DFT results

Compound  Space group  Case  Functional  Remark  Result
HfO2  Pca21  C on O's site next to Zr on Hf's site, charge -1, spin 1/2, on the O site with 4 Hf at a mean 2.18 Å, about C1 symmetry, nucleus: Hf with 7 O at 2.04 to 2.25 Å, 4.22 Å from the atom with the most spin  PBEsol on HSE06 geometries  this charge is never the stable one; the electron may be partly the host's own; the isotropic part lacks core polarization  isotropic ¹⁷⁷Hf hyperfine coupling a 11.2 MHz; axial ¹⁷⁷Hf hyperfine coupling b (A∥ = a + 2b) 0.74 MHz
cyclo[C(CH₃)(O)CHCCHCH]* + * → cyclo[C(CH₃)(O)CHCCCH]* + H* over Rh(100)  -  -  rev-vdW-DF2  this method missed its lab check  activation barrier from the adsorbed reactant 0.59 eV
protonolysis reaction AlH(CH₃)Cl(g) + H₂(g) → AlH₂Cl(g) + CH₄(g)  -  -  ωB97X-D3(BJ)  -  reaction entropy at 298 K and 1 bar 1.0 J/(mol K); zero-point contribution to the reaction enthalpy 14.6 kJ/mol
Mo₃Si  #223  dissolved Sb, rich limits from the elemental reference phases or the onset of spontaneous vacancy formation, neglecting secondary compound phases  r²SCAN  this method missed its lab check; this route is in doubt  equilibrium activation energy of diffusion by Mo vacancies, from its most stable site (Mo-rich) 6.65 eV; equilibrium activation energy of diffusion by Mo vacancies, from its most stable site (Si-rich) 4.45 eV
Pt(111) (clean surface)  -  C atom (in C6H5CoO; bonded to O and Co, and to Pt of the surface) of the adsorbed product of the step CoCp(CO)2 → Co(C5H5)(CO)* + CO*, adsorption density 0.94 nm⁻²  PBEsol ΔSCF on r²SCAN+rVV10 geometries  not checked against measurements; not fully relaxed in its magnetic state; the product may have lower forms  core-level C 1s binding-energy shift (relative to C bonded to O and Co in gaseous CoCp(CO)2, after adding the adsorbate-free surface's work function) -1.21 eV
the reaction Al(N(CH3)2)2I* → Al(N(CH3)2)2* + I* on Al/Cu-terminated η2-CuAl(001) (axes b < c < a)  -  -  rev-vdW-DF2  -  Al-I distance in the transition state (breaking bond) 3.52 Å; magnitude of the transition state's imaginary frequency (rigid slab) 28 cm-1; net Bader charge on the adsorbate in the transition state -0.65 e; zero-point correction to the forward barrier -0.03 eV
an As vacancy near the interface of pseudomorphic In0.5Ga0.5As on InP(001)  -  0.8 Å into the In0.5Ga0.5As from interface 1, at a site bonded to 1 Ga + 3 In  HSE06  one site in one model; one charge is only metastable; not converged with the cell's size; this method missed its lab check  transition level above valence band of InP (-2/-3) 1.70 eV; transition level below conduction band of InP (-2/-3) -0.38 eV
interface-adjacent H interstitial in the HfO₂/GaAs(110) heterostructure  -  0.0 Å into the GaAs from interface 2, the lower (110) face of GaAs against HfO2, bonded to 1 H at charge +1, bonded to 1 Hf at charge -1  TASK  one site in one model; a metastable level in HSE06; the defect moves or rebonds away from this site; the same calculation in HSE06 missed its lab check  transition level above valence band of GaAs (+1/0) 1.26 eV; transition level above valence band of GaAs (0/-1) 0.34 eV
Si–O bond cleavage in SiF₃-OSi(OH)₃ (SiO₂ cluster model) by acetic acid in aqueous solution  -  associative attack at 1 molar etchant, with 3 more water molecules included explicitly  ωB97M-V/SMD//B3LYP-D4  this method missed its lab check  electronic energy of the product complex relative to the separated reactants -38.0 kJ/mol
trigonal Te  #152  substitutional Bi, chemical potentials referenced to the elemental phases  rev-vdW-DF2 with HSE06 band edges  an unsure finite-size correction; not checked against measurements  formation energy with Fermi level in mid gap 0.00 eV; most stable charge with Fermi level in mid gap -1 e
BN  #216  Zr replacing B, neutral charge state, 1 unpaired electron, defect concentration 1 × 10²⁰ cm⁻³  r²SCAN + T-matrix and Boltzmann transport  this method missed its lab check; leaves out scattering by the defect's spin or reorientation; the force constants are rough  mean phonon-defect scattering rate from the force-constant change alone (3 THz) 2.3 ns⁻¹; mean phonon-defect scattering rate from the force-constant change alone (4 THz) 10 ns⁻¹; mean phonon-defect scattering rate from the force-constant change alone (6 THz) 250 ns⁻¹; mean phonon-defect scattering rate from the force-constant change alone (8 THz) 520 ns⁻¹; mean phonon-defect scattering rate from the force-constant change alone (12 THz) 200 ns⁻¹; mean phonon-defect scattering rate from the force-constant change alone (16 THz) 160 ns⁻¹
an O vacancy with added 2 H near the interface of monoclinic HfO2(001) on amorphous SiO2  -  6.2 Å into the amorphous SiO2 from interface 1  HISS  one site in one model; includes a wider rearrangement of the stack; the passivant doesn't stay bonded at the defect; an unsure charge correction; not checked against measurements  passivation reaction energy (negative if exothermic) exchanging atoms with H2 molecules (Fermi level at mid-gap of monoclinic HfO2) -0.18 eV
SiO₂/Si(110) stack  -  Si atom (bonded to 1 H at 1.60 Å, 1 O at 1.61 Å and 2 Si at 2.34 to 2.38 Å; bonded to the added H; 1.0 Å into the Si from the interface) at interstitial H (charge +1; 1.3 Å into the Si from the interface) in a stack  r²SCAN ΔSCF on HSE06 geometries  atoms' shifts narrowly missed their lab check; one small model of the interface; a final state kept from drawing electrons into an empty level; the frozen core made Si's shifts 12% too large in test molecules  core-level Si 2p binding-energy shift (relative to the mean line inside the Si without the defect) 2.10 eV
amorphous In-Ga-Zn oxide (In:Ga:Zn = 1:3:6)  -  O atom (bonded to 2 In and 2 Zn at 2.03 to 2.12 Å), defect-free, quenched sample 6  LAK on r²SCAN geometries  such values missed their lab check; a learned potential made the glass  quadrupole coupling C_Q of ¹⁷O 2.54 MHz
O vacancy with added 2 H near the interface of La-doped HfO2/SiO2 on Si(001)  -  at 0.2 Å from interface 2 into a-HfO₂ (first SiO₂/a-HfO₂ interface)  HISS  one site in one model; one charge is only metastable; the passivant doesn't stay bonded at the defect; its depth differs with its charge; the same calculation in HSE06 missed its lab check  transition level above valence band of Si (+4/+3) 1.84 eV; transition level above valence band of Si (+3/+2) -0.86 eV
Al₀.₂₅Ga₀.₇₅As coherently grown on (001)-oriented GaAs  -  As atom (bonded to 1 Al at 2.43 Å and 3 Ga at 2.45 to 2.46 Å; 4.0 Å from the defect's centre; 4.9 Å into the Al0.25Ga0.75As from the interface) at Ga on As's site (charge 0; spin moment 2 μB; 4.9 Å into the Al0.25Ga0.75As from the interface) in a stack  HSE06 ΔSCF  atoms' shifts narrowly missed their lab check; one small model of the interface; the alloy is an ordered stand-in; the mean of any spin-split line; includes this model's interface dipole  core-level As 3d binding-energy shift (relative to the mean line inside the GaAs without the defect) -0.20 eV
hydroxylated α-Al₂O₃(0001) surface bearing 15.3 bridging OH per nm²  -  reaction O-H* + BMe3 → O-BMe2* + CH4 (first ligand exchange), periodic cell with a 1.37 nm² cross section  r²SCAN+rVV10  this method missed its lab check on barriers  activation barrier (from the adsorbed state) 1.40 eV; transition-state energy (relative to the separated reactants) 0.86 eV; reverse barrier (from the adsorbed products) 2.34 eV; overall barrier (largest rise from any state to a later one, desorption included) 1.40 eV
gallium zinc oxide (amorphous, 2 Ga per 1 Zn)  -  Zn atom (bonded to 4 O; 3.74 Å from the defect) at interstitial H (charge -1; as a hydroxyl; nearest metals Zn at 2.3 Å, Ga at 2.4 Å, Ga at 2.5 Å, Ga at 2.7 Å and Ga at 2.8 Å)  LAK on r²SCAN geometries  such values missed their lab check; a learned potential made the glass; metals trap two of the electrons; includes a lasting rearrangement of the glass  quadrupole coupling C_Q of ⁶⁷Zn 21.5 MHz
step CH₃CNC(CH)CH₂* → CH₂C(CH)N* + CH₃C* on the θ phase of CuAl₂, (101) facet, Al/Cu-terminated  -  -  RPBE//rev-vdW-DF2  the surface itself rearranges  activation barrier from the adsorbed reactant 1.19 eV
Ti-decorated Σ5 (310)[001] symmetric tilt grain boundary in bcc W  -  occupying W lattice sites, 3.15 solutes per nm²  LAK + Landauer transport  the same calculation in r2SCAN missed its lab check on pure metals' clean boundaries; the solute hardly binds there; the solute's site lies off the boundary plane; may not be converged  specific resistance added to the clean boundary's 0.2 fΩ m²; specific resistance 1.48 fΩ m²; mean electron reflection probability 53.2 %; Landauer conductance per area 0.3588 ×10¹⁵ S/m²
enol-Hacac(ads) on pristine TiC(100)  -  not dissociated, surface concentration 0.82E14 cm-2  r²SCAN+rVV10  this method missed its lab check; a bond of the surface opens  adsorption energy (negative if bound) -1.15 eV
indium gallium oxide (amorphous, 1 In per 5 Ga)  -  Ga atom (bonded to 4 O; 2.40 Å from the defect) at interstitial H (charge +1; as a hydroxyl; nearest metals Ga at 2.4 Å, Ga at 2.5 Å, In at 2.5 Å, Ga at 2.7 Å and Ga at 3.3 Å)  HSE06 on r²SCAN geometries  such values missed their lab check; a learned potential made the glass  quadrupole coupling C_Q of ⁷¹Ga 17.6 MHz
parallel-stacked bilayer WSi₂N₄ (AbBcBbA BcCaCcB)  -  biaxial strain of +2%, stacking sequence read from the bottom up, capital letters denote anions  r²SCAN+rVV10  not checked against measurements  valence band maximum relative to the vacuum above (at Γ) -4.855 eV; share of the valence band maximum on layer 1 from the bottom 95 %; share of the valence band maximum on layer 2 from the bottom 5 %; conduction band minimum relative to the vacuum above (at K) -3.280 eV; share of the conduction band minimum on layer 1 from the bottom 0.00 %; share of the conduction band minimum on layer 2 from the bottom 100 %
diamond cubic Si  -  complex formed by substitutional B and a Cr interstitial, spin magnetic moments of 4 and 5 μB in charge states +1 and 0, respectively  HISS  such values missed their lab check  relaxation energy (charge +1, from the geometry of charge 0) 0.04 eV; Huang Rhys factor (charge +1, from the geometry of charge 0) 1.5; effective phonon energy (charge +1, along the +1/0 configuration coordinate) 26 meV; relaxation energy (charge 0, from the geometry of charge +1) 0.04 eV; Huang Rhys factor (charge 0, from the geometry of charge +1) 1.4; effective phonon energy (charge 0, along the +1/0 configuration coordinate) 25 meV